Formula, Space group, Theory, Result
tetragonal BaLa2CoS5, "I4/mcm, No. 140", r2SCAN meta-GGA, C11 103 GPa; C12 44.7 GPa; C13 39.9 GPa; C33 110 GPa; C44 36.6 GPa; C66 39.3 GPa
monoclinic YSb3S6, "P2_1/m, No. 11", r2SCAN+rVV10, C11 51.1 GPa; C12 25.4 GPa; C13 20.4 GPa; C22 108 GPa; C23 22.2 GPa; C33 43.4 GPa